## Cu2NbV3(PO4)6 [P1]
r²SCAN+U results
effective mass of holes at 15° to the ac-plane normal: 21 mₑ

## C20H30N2O6P2 [P-1]
r²SCAN+rVV10 results
hole eff. mass (a direction): 2.1 mₑ

## C14H32N6 [P-1]
r²SCAN+rVV10 results
m* of holes at 10° from the a-axis: 1.8 mₑ
hole mass 10° off [111]: 4.2 mₑ
hole mass 24° off [01−1]: 24 mₑ

## MnCrWO6 [P-1]
r²SCAN+U results
hole mass 10° off [1−10]: 5.8 mₑ
hole effective mass at 3° from the c* axis: 9.2 mₑ
hole mass 10° off [110]: 11 mₑ

## CdBeTe2 [I-42d]
r²SCAN+rVV10 results
mh (∥ ab): 0.54 mₑ
hole effective mass along the c axis: 0.51 mₑ

## CsRbNpCl6 [P-31c]
r²SCAN+rVV10 results
hole effective mass along the c axis: 13 mₑ

## KPbPS4 [Pnma]
r²SCAN+rVV10 results
mh* along b: 1.7 mₑ
hole effective mass along the c axis: 5.0 mₑ
hole eff. mass (a direction): 18 mₑ

## NaLiO [P4/nmm]
DFT (r2SCAN) results
mh (∥ ab): 1.8 mₑ
hole effective mass along the c axis: 21 mₑ

## RbYSi2O6 [C2/c]
DFT (r2SCAN) results
hole effective mass along the c axis: 3.9 mₑ
mh* along b: 9.3 mₑ
mh* (⊥ bc plane): 15 mₑ

## KEuP3O9 [P-6c2]
DFT (r2SCAN) results
hole effective mass along the c axis: 40 mₑ

## Sr2P2O7 [C2/m]
DFT (r2SCAN) results
mh* along b: 2.3 mₑ
out-of-plane hole effective mass (⊥ ab): 2.7 mₑ
hole eff. mass (a direction): 13 mₑ

## HgN2Br2 [C2/m]
r²SCAN+rVV10 results
hole eff. mass (a direction): 0.74 mₑ
mh* along b: 1.9 mₑ
out-of-plane hole effective mass (⊥ ab): 42 mₑ

## Rb4Pr3NpS8 [R-3m]
r²SCAN+rVV10 results
mh (∥ ab): 1.6 mₑ
hole effective mass along the c axis: 29 mₑ

## K6AuBr5 [C2/m]
r²SCAN+rVV10 results
hole mass 4° off [101]: 8.0 mₑ
hole mass 4° off [10−1]: 19 mₑ
mh* along b: 19 mₑ

## TlGdBeF6 [P2_1/m]
DFT (r2SCAN) results
hole eff. mass (a direction): 2.1 mₑ
mh* along b: 2.3 mₑ
out-of-plane hole effective mass (⊥ ab): 37 mₑ

## Ba2FeOsO6 [R-3m]
r²SCAN+U results
mh (∥ ab): 2.9 mₑ
hole effective mass along the c axis: 2.0 mₑ

## C6H4ClCu2N5 [Cc]
r²SCAN+rVV10 results
hole effective mass at 2° from the c axis: 7.8 mₑ
mh* along b: 18 mₑ

## cadmium monosulfide (CdS) [P6_3mc]
r²SCAN+rVV10 results
mh (∥ ab): 1.2 mₑ
hole effective mass along the c axis: 1.3 mₑ
measured: CdS (phase not stated): hole mass = 0.7 m_e (in the basal plane, 4.2 K); CdS (wurtzite, P63mc): hole mass = 0.81 m_e (along c, B valence band)

## Y2VO5 [C2/c]
r²SCAN+U results
mh* along b: 6.6 mₑ
hole eff. mass (13° from bc-plane normal): 8.9 mₑ
hole effective mass at 13° from the c axis: 43 mₑ

## TlEuCl3 [Cmcm]
r²SCAN+rVV10 results
hole effective mass along the c axis: 17 mₑ
hole eff. mass (a direction): 18 mₑ

## Sr2VS4 [Pnn2]
r²SCAN+rVV10 results
hole effective mass along the c axis: 5.9 mₑ
hole eff. mass (a direction): 7.3 mₑ
mh* along b: 15 mₑ

## C10H11CdNO8 [P-1]
r²SCAN+rVV10 results
hole effective mass at 18° from the c axis: 8.0 mₑ
hole mass 11° off [1−10]: 32 mₑ

## Rb2Cd2PdBr8 [C2/m]
r²SCAN+rVV10 results
hole mass 8° off [10−1]: 2.9 mₑ
hole mass 6° off [101]: 5.4 mₑ
mh* along b: 16 mₑ

## SnH2F2 [P2_1]
r²SCAN+rVV10 results
hole mass 9° off [101]: 0.93 mₑ
mh* along b: 1.6 mₑ
hole effective mass along [10−1]: 4.3 mₑ

## UTe2I2 [C2/m]
r²SCAN+rVV10 results
hole eff. mass (14° from bc-plane normal): 5.2 mₑ
hole effective mass at 14° from the c axis: 7.2 mₑ
mh* along b: 24 mₑ

## K2CaMgP2 [Ibam]
r²SCAN+rVV10 results
hole eff. mass (a direction): 0.73 mₑ
hole effective mass along the c axis: 2.6 mₑ
mh* along b: 7.5 mₑ

## NaRhSeS [R3m]
DFT (r2SCAN) results
mh (∥ ab): 1.5 mₑ
hole effective mass along the c axis: 2.0 mₑ

## Hg3SbBr3 [Pm]
r²SCAN+rVV10 results
mh* along b: 0.066 mₑ
hole effective mass along the c axis: 1.3 mₑ
mh* (⊥ bc plane): 4.5 mₑ

## Ga2TeS2 [Cc]
r²SCAN+rVV10 results
hole effective mass at 15° from the c* axis: 0.73 mₑ
m* of holes at 15° from the a-axis: 1.8 mₑ
mh* along b: 2.4 mₑ

## Cs2PdPoO6 [P-3m1]
DFT (r2SCAN) results
mh (∥ ab): 8.7 mₑ
hole effective mass along the c axis: 3.0 mₑ

## KMn2Cl6 [C2/m]
r²SCAN+U+rVV10 results
mh* along b: 8.8 mₑ
hole mass 7° off [101]: 12 mₑ
hole mass 8° off [10−1]: 36 mₑ

## C5H5BrN2 [P21/c]
r²SCAN+rVV10 results
mh* along b: 16 mₑ
hole effective mass along the c axis: 22 mₑ